With r2SCAN, we obtain for SrCu3Si2 (No. 191) a calculated band gap of 0.0 eV.
With PBEsol, we obtain for TaBe (No. 63) a shear modulus of 98 GPa and a Young's modulus of 252 GPa.
Calculations on a (100)-oriented surface of DyVO3 (No. 62) (on: anion) with r2SCAN+U yield an adsorption energy of H on an anion of 0.04 eV.
With r2SCAN, we obtain for GdBrF2 (No. 11) (remark: the magnetic order is undecided) a largest atomic moment of 6.88 μB, a magnetisation of 1.15 T and a lead of parallel spins over the best other order of 0.0 meV per magnetic atom.